Calculated properties

LAK on r2SCAN geometries predicts that a Ga atom (bonded to 4 O; 3.20 Å from the defect) at an O vacancy (charge +2; the missing O was bonded to 2 In, 1 Ga and 1 Zn; nearest metals Zn at 2.2 Å, Ga at 2.3 Å, In at 2.5 Å, In at 2.5 Å and Ga at 3.2 Å) in amorphous InGaZnO_x (In/Ga/Zn molar ratio 4/1/1) (remark: such values missed their lab check; a learned potential made the glass; includes a lasting rearrangement of the glass) has a ⁷¹Ga NMR quadrupolar coupling parameter C_Q of 13.5 MHz.
HSE06 on r2SCAN geometries gives a Ga atom (bonded to 4 O; 3.96 Å from the defect) at an O vacancy holding one H (charge +1; as H on metal; the missing O was bonded to 1 In and 2 Zn; nearest metals Zn at 1.9 Å, Zn at 2.0 Å, In at 2.1 Å, In at 3.3 Å and Ga at 3.4 Å) in amorphous In-Ga-Zn oxide (In:Ga:Zn = 3:1:2) (remark: such values missed their lab check; a learned potential made the glass) a ⁷¹Ga NMR quadrupolar coupling parameter C_Q of 15.9 MHz.
r2SCAN with semicore states predicts that a Ga atom (bonded to 4 O at 1.86 to 1.90 Å) in amorphous In-Ga-Zn oxide (In:Ga:Zn = 1:4:1) (defect-free, quenched sample 5) (remark: such values missed their lab check; a learned potential made the glass; the sign means little, as η is near 1) has a ⁷¹Ga NMR quadrupolar coupling parameter C_Q of 19.6 MHz.
LAK on r2SCAN geometries gives a Ga atom (bonded to 4 O at 1.81 to 1.92 Å) (the lower in coupling of 2 such) in amorphous In-Ga-Zn oxide (In:Ga:Zn = 2:3:1) (defect-free, quenched sample 8) (remark: such values missed their lab check; a learned potential made the glass) a ⁷¹Ga NMR quadrupolar coupling parameter C_Q of 22.4 MHz.
LAK on r2SCAN geometries gives a Ga atom (bonded to 4 O; 3.28 Å from the defect) at an O vacancy (charge +2; the missing O was bonded to 2 Ga and 1 Zn; nearest metals Ga at 1.9 Å, Zn at 2.6 Å, Ga at 2.6 Å, Ga at 3.3 Å and Zn at 3.4 Å) in amorphous InGaZnO_x (In/Ga/Zn molar ratio 1/3/2) (remark: such values missed their lab check; a learned potential made the glass) a ⁷¹Ga NMR quadrupolar coupling parameter C_Q of -18.1 MHz.
HSE06 on r2SCAN geometries predicts that a Ga atom (bonded to 4 O; 3.54 Å from the defect) at an O vacancy (charge 0; the missing O was bonded to 3 Ga; nearest metals Ga at 1.3 Å, Ga at 1.8 Å, Ga at 2.9 Å, Zn at 3.4 Å and Ga at 3.5 Å) in amorphous Ga-Zn-O with Ga:Zn = 2:1 (remark: such values missed their lab check; a learned potential made the glass; includes a lasting rearrangement of the glass) has a ⁷¹Ga NMR quadrupolar coupling parameter C_Q of -26.6 MHz.
DFT-r2SCAN predicts that a Ga atom (neighbours O at 1.90, 1.92, 1.99 and 2.01 Å; H at 1.63 Å; nearest metal Ga at 2.84 Å; 1.63 Å from the defect) at interstitial H (charge -1; as H on metal; nearest metals Ga at 1.6 Å, Ga at 1.8 Å, Ga at 2.8 Å, In at 3.0 Å and Ga at 3.2 Å) in amorphous InGaZnO_x (In/Ga/Zn molar ratio 1/2/1) (remark: such values missed their lab check; a learned potential made the glass; usually not the lowest form at this charge) has a ⁷¹Ga NMR quadrupolar coupling parameter C_Q of 14.0 MHz and a η_Q of 0.19.
HSE06 on r2SCAN geometries gives a Ga atom (bonded to 4 O; 3.06 Å from the defect) at an O vacancy (charge +2; the missing O was bonded to 3 Ga; nearest metals Ga at 1.8 Å, Ga at 2.5 Å, Ga at 2.5 Å, Ga at 2.5 Å and Ga at 3.1 Å) in amorphous Ga2O3 (remark: such values missed their lab check; a learned potential made the glass; includes a lasting rearrangement of the glass) a ⁷¹Ga NMR quadrupolar coupling parameter C_Q of 25.3 MHz.